First-principles data

Calculations on a Na2Se(111) (Fm-3m)/InP(110) (F-43m) junction with r²SCAN+rVV10 yield a W_sep of 0.370 J m-2, a minimum atom–atom distance between film and substrate of 2.67 Å and a dipole potential step across the interface of -1.90 eV. Calculations on a SrBi2O4(100) (C2/m)/BaSnO3(100) (Pm-3m) junction, coincidence cell 2 with r²SCAN+rVV10 yield a W_sep of 0.711 J m-2, a minimum atom–atom distance between film and substrate of 2.16 Å and a dipole potential step across the interface of -1.03 eV.